Simulation summary

| Formula | Symmetry | Case | Theory | Result |
|---|---|---|---|---|
| orthorhombic MoPd₂ intermetallic | Immm, no. 71 | lattice parameters set to TiPd₂ values | DFT-r2SCAN | mean density of states in a window of roughly ±0.2 eV centred on E_F 0.702 states/eV per atom; average Fermi velocity 3.695 10⁵ m/s; ħω_p (directional average) 4.550 eV; (ρλ)_avg over directions 11.08 10⁻¹⁶ Ω m² |
| MoRuRhPt | Pmmm | - | LDA (VWN) | mean density of states in a window of roughly ±0.2 eV centred on E_F 0.967 states/eV per atom; average Fermi velocity 3.940 10⁵ m/s |
| monoclinic PbSi₃C₃Sn | Pm, no. 6 | - | DFT-r2SCAN | mean density of states in a window of roughly ±0.2 eV centred on E_F 0.285 states/eV per atom |
| tetragonal MgTiGa₂ intermetallic | P4/mmm, no. 123 | under uniaxial strain of +1.6% in the [001] direction | DFT-HSE06 | mean density of states in a window of roughly ±0.2 eV centred on E_F 0.278 states/eV per atom; average Fermi velocity 6.916 10⁵ m/s; E_strain 1.834 meV/atom; tension-positive uniaxial stress 2.276 GPa |